DFT-LDA predicts that ZrTaAlC in P-3m1 has a DOS within ~0.4 eV of E_F of 0.355 states/eV per atom. GGA-PBEsol gives ZnAl2Se4 in Fd-3m (on the lattice of ZnMn2Se4) an average distance from each atom to its closest neighbor of 2.448 Å and a mean distance d_avg of the 6 nearest atoms from the Al site of 2.527 Å. DFT-LDA gives MoCoAl₁₀ in R3̄ a theoretical band gap E_g of 0.00 eV. GLLB-SC gives Ga₃PAs₂ in Cc a directional harmonic mean hole mass ⟨1/m_h*⟩⁻¹ of 0.159 m₀. GGA-PBE predicts that cubic NbN has a DOS within ~0.2 eV of E_F of 0.477 states/eV per atom. HSE06@PBE predicts that ordered Sn₀.₅Si₀.₂₅Ge₀.₂₅O₂ in Pmmm has a theoretical smallest direct gap of 2.892 eV. r²SCAN predicts that Co₃NiCu₃Zn in P6̄m2 (P = 6 GPa) has a DOS within ~0.2 eV of E_F of 0.641 states/eV per atom, a spin polarization near E_F of -50.14 % and a highest spin magnetic moment among all atomic sites of 1.763 μB. r²SCAN predicts that W3TaSi5 in Cm has a mean distance d_avg of the 10 nearest atoms from the Ta site of 2.753 Å. PET-MAD-S 1.6 (machine-learned potential) predicts that Mg₃GaAs in Pm3̄m has a cell volume per atom of 24.8 A^3/atom. GGA-PBE gives TiAg in P6̄m2 a theoretical band gap E_g of 0.00 eV. GW (G0W0 from PBE) gives smithsonite (ZnCO₃) (P = 20 GPa) a theoretical band gap E_g of 6.47 eV. PET-MAD-S 1.6 (machine-learned potential) predicts that Li₃Pt in Fm3̄m (remark: without LO-TO splitting) has a highest optical phonon frequency at Γ of 436 cm⁻¹. GGA-PBE gives SrPb in Cmcm a DOS within ~0.2 eV of E_F of 0.445 states/eV per atom and an average Fermi velocity of 4.907 10⁵ m/s. GGA-PBE predicts that MgZnO2 in Pmn21 (+2% biaxial strain in the (001) plane, other dimensions held) has a directional harmonic mean hole mass ⟨1/m_h*⟩⁻¹ of 0.860 m₀, a strain energy of 8.249 meV atom⁻¹ and an average of the two in-plane principal stresses (tension taken as positive) of 5.085 GPa. GGA-PBEsol predicts that LaGdCuO4 in Cmmm has a magnetic moment of 1.00 μB per atom. optB88-vdW gives Ta₂VSi₆ in C222 (remark: doubtful: it includes the strain energy of another functional's geometry) an enthalpy of formation of -0.33 eV atom⁻¹.